Computed values

Sr(N3)2 (Fddd); r2SCAN with independent particles and HSE06's gap; Abbe no.: 24.8; polarization-dependent absorption edge shift: 0.24 eV; independent-particle electronic dielectric constant: 3.47; photovoltaic efficiency limit for an absorber thickness of 500 nm: 0.0 %; optical absorption coefficient α at 589 nm: 0.00 per μm
Al4C2SeS (P3m1); r2SCAN with independent particles and HSE06's gap; Abbe no.: 20.4; polarization-dependent absorption edge shift: 0.71 eV; independent-particle electronic dielectric constant: 5.86; photovoltaic efficiency limit for an absorber thickness of 500 nm: 0.0 %; optical absorption coefficient α at 589 nm: 0.00 per μm
cubic scandium oxide (Ia-3); r2SCAN with independent particles and HSE06's gap; Abbe no.: 41.1; polarization-dependent absorption edge shift: 0.00 eV; independent-particle electronic dielectric constant: 3.91; photovoltaic efficiency limit for an absorber thickness of 500 nm: 0.0 %; optical absorption coefficient α at 589 nm: 0.00 per μm [expt.: electronic permittivity 3.96 (square of refractive index)]
CuZn2AlS4 (I-42m); r2SCAN+rVV10 with independent particles and HSE06's gap; Abbe no.: 18.8; polarization-dependent absorption edge shift: 0.13 eV; independent-particle electronic dielectric constant: 5.40; photovoltaic efficiency limit for an absorber thickness of 500 nm: 2.4 %; optical absorption coefficient α at 589 nm: 0.00 per μm
scheelite-type calcium molybdate (I41/a); r2SCAN with independent particles and HSE06's gap; Abbe no.: 31.2; polarization-dependent absorption edge shift: 0.16 eV; independent-particle electronic dielectric constant: 4.10; photovoltaic efficiency limit for an absorber thickness of 500 nm: 0.0 %; optical absorption coefficient α at 589 nm: 0.00 per μm
Mg2GeO4 (R-3); r2SCAN with independent particles and HSE06's gap; Abbe no.: 52.3; polarization-dependent absorption edge shift: 0.50 eV; independent-particle electronic dielectric constant: 2.56; photovoltaic efficiency limit for an absorber thickness of 500 nm: 0.0 %; optical absorption coefficient α at 589 nm: 0.00 per μm
Y3GaS6 (Cmc21); r2SCAN with independent particles and HSE06's gap; Abbe no.: 14.9; polarization-dependent absorption edge shift: 0.14 eV; independent-particle electronic dielectric constant: 5.85; photovoltaic efficiency limit for an absorber thickness of 500 nm: 2.3 %; optical absorption coefficient α at 589 nm: 0.00 per μm
ScAl3N4 (Amm2); r2SCAN with independent particles and HSE06's gap; Abbe no.: 27.8; polarization-dependent absorption edge shift: 0.09 eV; independent-particle electronic dielectric constant: 4.69; photovoltaic efficiency limit for an absorber thickness of 500 nm: 0.0 %; optical absorption coefficient α at 589 nm: 0.00 per μm
tricalcium aluminate (R-3); r2SCAN+rVV10 with independent particles and HSE06's gap; Abbe no.: 45.8; polarization-dependent absorption edge shift: 0.07 eV; independent-particle electronic dielectric constant: 2.90; photovoltaic efficiency limit for an absorber thickness of 500 nm: 0.0 %; optical absorption coefficient α at 589 nm: 0.00 per μm
ZnBe2Se3 (Cmc21); an independent-particle absorption spectrum (r2SCAN+rVV10, shifted to G0W0's gap); Abbe no.: 25.2; long-wavelength birefringence in the independent-particle approximation: 0.014; polarization-dependent absorption edge shift: 0.15 eV; n(0) (IPA): 2.33; independent-particle electronic dielectric constant: 5.45; calculated absorption onset relative to the band gap: 0.16 eV
lithium yttrium molybdate (P-1); r2SCAN with independent particles and HSE06's gap; Abbe no.: 29.6; polarization-dependent absorption edge shift: 0.16 eV; independent-particle electronic dielectric constant: 4.09; photovoltaic efficiency limit for an absorber thickness of 500 nm: 0.0 %; optical absorption coefficient α at 589 nm: 0.00 per μm
Ba2Sc2O5 (Pbam); r2SCAN with independent particles and HSE06's gap; Abbe no.: 35.1; polarization-dependent absorption edge shift: 0.39 eV; independent-particle electronic dielectric constant: 3.88; photovoltaic efficiency limit for an absorber thickness of 500 nm: 0.0 %; optical absorption coefficient α at 589 nm: 0.00 per μm